formula & space group & system & theory & remark & result \\
\hline
Ba$_6$Mo$_5$O$_{20}$(AsO$_4$) & P$\bar{1}$ & - & r²SCAN & - & average volume per atom 16.7 Å³ per atom \\
Pd6AuAl & I41/amd & (102) surface & r²SCAN & on (102), with the saddle 0.08 eV below the gas & E$_a$(H$_2$O(g) dissociative adsorption, r2SCAN) 0.00 eV \\